Si: the Si(001) surface with 1 Br, 1 Cl and 2 H added, structure 2938a1 / PBEsol / energy relative to the initial configuration: -1.60 eV
HfO2: monoclinic HfO2 with 1 Al and 1 N added, and 1 Hf and 2 O removed, in charge state −2, structure 0b7e28 / DFT (r2SCAN) / energy relative to the initial configuration: -0.30 eV
SiC: 4H-SiC with 2 N and 1 Si added, structure 3bf0b2 / PBEsol / energy relative to the initial configuration: -3.96 eV